First-principles data

Calculations on zinc blende Ga0.75Sc0.25N with Gd on 16.7% of the cation sites (stress-free, one quasi-random Ga28Sc12Gd8N48 cell) with r2SCAN+rVV10 yield an effective coordination number (ECN) of N of 3.8 and a mean bond length around N of 2.024 angstrom.